Simulation summary

freestanding (100)-oriented antipolar Pbca ZrO2 thin film with a thickness of 6 cation layers, indexed on a 10.1 × 5.3 × 5.1 Å cell, with 4 H2O taken up on each face per 27 Å² cell; PBEsol on r2SCAN+rVV10 geometries (remark: not checked against measurements); formation energy relative to monoclinic P21/c bulk and gas-phase H2O at 0 K -250.0 meV per cation; bulk energy difference ΔE, parent phase minus monoclinic (P21/c) phase 41.0 meV per cation